Computed values

Task: estimate the PBEsol ΔSCF on HSE06 geometries result for an N atom (bonded to 3 Ga at 1.93 to 1.98 Å and 1 Ge at 1.99 Å; bonded to the added Ge; 1.4 Å into the GaN from the interface at the Ga face (0001) of GaN) at a Ga dangling bond (backed by three N) with Ge in place of the Ga (charge 0; 0.4 Å into the GaN from the interface at the Ga face (0001) of GaN) in a stack of GaN/SiO₂ heterostructure formed on the polar surfaces of GaN (remark: atoms' shifts narrowly missed their lab check; one small model of the interface).
Answer: XPS binding-energy shift of N 1s from the same atom's defect-free value -0.05 eV, initial-state component of the N 1s CLS vs. the same atom in the defect-free cell 0.09 eV and ΔEB^final(N 1s), screening term only, vs. the same atom without the defect -0.14 eV